## TaRh4Al5(110) (P4/mmm, #123), 4.2 Å thick layer
SG4 results
WF: 4.52 eV

## BaLa3Ag4 (P4/mmm), Mg substituting for Ag, 1 in 16
HSE12s results
near-Fermi-level density of states (DOS, window half-width ≈ 0.4 eV): 0.796 states/eV per atom

## CrB2 (chromium diboride) (R-3m, #166), (11-20) facet, 5.8 Å thick layer
r2SCAN+SOC results
remark: doubtful
WF: 5.15 eV
lab value: CrB2 (P6/mmm): work function 3.2 eV (298 K)

## CrRh3(311) (Pm-3m, #221), 4.5 Å thick layer
r2SCAN results
remark: doubtful
magnetic moment per atom: 0.18 μ_B/atom

## CsPbBiCl6 (P312), (11-20) surface, 14.6 Å film
HSE06 results
E_vac − E_CBM: 3.04 eV

## MnCo4Al5 (P4/mmm, #123)
PBEsol results
aggregate shear-wave velocity V_S: 4.334 km s⁻¹
elastic-constant Debye temperature T_D: 634.0 K

## CuTeSeCl (P21/c, #14), two-dimensional crystal, 3 layers thick
r2SCAN+D3(BJ) results
VBM depth below vacuum: 5.41 eV

## Zn4Al(0001) (R-3m, #166), 10.9 Å thick layer
MACE-MPA-0 (machine-learned potential) results
γ_surf: 0.63 J/m2

## Sr3Pt4Zn4 (I-42m, #121), V(Zn)^0 center, relative to the pure elements, supercell of 33 atoms
PBEsol results
remark: doubtful
formation enthalpy: 1.32 eV

## ordered Sn0.25Ge0.75Se0.75Te0.25 (R3m, #160)
r2SCAN results
calculated electronic band gap: 0.34 eV

## ordered Mg0.4Cd0.4Hg0.2Se0.2Te0.8 (Cm, #8)
r2SCAN results
formation energy: -0.72 eV/atom

## Ba2HgO2Br2 (C2/m), (010) surface, 4.2 Å film
mBEEF results
E_vac − E_CBM: 2.46 eV

## NbAu2(001) (Cmcm, #63), 4.8 Å thick layer
LDA results
WF: 5.06 eV

## Ni2Sn3, slab model of the (0001) surface, ~12 Å thick, outermost Sn replaced by Ge
HSE12s results
remark: doubtful
near-Fermi-level density of states (DOS, window half-width ≈ 0.2 eV): 0.401 states/eV per atom

## Hf2CoAu(001) (P21/m, #11), 12.2 Å thick layer
HSE06 results
near-Fermi-level density of states (DOS, window half-width ≈ 0.2 eV): 0.455 states/eV per atom

## LaCrF6 (Fm-3m, #225)
LDA results
maximum spin magnetic moment on a single atom: 2.941 μ_B

## Rh2NiGa3 (P4/mmm, #123)
HSE12+SOC results
calculated electronic band gap: 0.00 eV

## ordered In0.5Ga0.5Sb (Pm, #6), V(In)^0 center (site 3 of 3), 24-site supercell
HSE06 results
calculated HOMO-LUMO gap: 0.000 eV

## LaNiSnSi (Cmcm), (001) surface, 4.3 Å film
r2SCAN results
γ_surf: 1.18 J/m2

## Sc2ZrAl5 (I4/mmm), neutral Zr vacancy, 32-atom cell, from the pure elements
r2SCAN results
formation enthalpy: 3.04 eV

## K2NaRhF6 (Fm-3m, #225)
HISS results
calculated min. direct gap: 5.917 eV

## hexagonal magnesium boronitride, Nb(Mg) center (3-fold site), 1 in every 24 substituted
HSE06 results
remark: doubtful: the moment doesn't fit the electron count, so bands are partly filled on this k-mesh
calculated width of the largest electronic gap close to E_F: 1.423 eV
calculated HOMO-LUMO gap: 0.000 eV
total spin moment m_s of the cell: 2 μ_B
maximum spin magnetic moment on a single atom: 0.932 μ_B

## MoCo3Si5 (P3m1)
r2SCAN+rVV10 results
calculated electronic band gap: 0.00 eV

## SrLa7(100) (Immm, #71), 5.5 Å thick layer
PBEsol results
WF: 2.82 eV

## ScInW2O8 (P-3m1)
r2SCAN results
formation energy: -2.46 eV/atom

## AlPO4 (aluminium orthophosphate) (Cmcm, #63), Sn(P) center, 1 in every 8 substituted
LDA results
total spin moment m_s of the cell: 1.001 μ_B
maximum spin magnetic moment on a single atom: 0.254 μ_B

## Ba2NH (barium hydride nitride) (R3m, #160)
PBEsol+D3(BJ) results
calculated width of the largest electronic gap close to E_F: 1.400 eV
calculated HOMO-LUMO gap: 1.400 eV

## LaPt(100) (Cmcm, #63), 3.9 Å thick layer
PBEsol results
remark: doubtful: the k-mesh, or the interpolation on it, may be too coarse
near-Fermi-level density of states (DOS, window half-width ≈ 0.2 eV): 0.712 states/eV per atom

## ordered PtSe1.2Te0.8 (P-1, #2), Br(Se) center (site 2 of 3), 1 in every 12 substituted
r2SCAN+rVV10 results
remark: doubtful: it includes the strain energy of another functional's geometry
ΔE_sub: 0.38 eV

## Mg7Sn (I4/mmm), (100) surface, 4.5 Å film
r2SCAN results
remark: doubtful
near-Fermi-level density of states (DOS, window half-width ≈ 0.2 eV): 0.561 states/eV per atom

## ordered YZn2Ga0.5Al1.5 (P-4m2, #115), Cd(Ga) center, 1 in every 4 substituted
BLYP results
near-Fermi-level density of states (DOS, window half-width ≈ 0.4 eV): 0.279 states/eV per atom

## MgH2OCl2(001) (Pnma, #62), 5.6 Å thick layer
r2SCAN results
E_vac − E_CBM: 1.34 eV